optB86b-vdW on r2SCAN geometries run on NiSi (space group Pnma), In migration by the vacancy mechanism, on Si's site, paired with a vacancy of Si, axes b < a < c, rich limits set by the pure elements or spontaneous vacancies, ignoring other compounds (remark: the same calculation in r2SCAN missed its lab check; an upper bound; diffusion in real samples may be far faster) finished: Q with thermal equilibrium vacancies (Ni-rich limit) = 2.08 eV, Q with thermal equilibrium vacancies (Si-rich limit) = 3.06 eV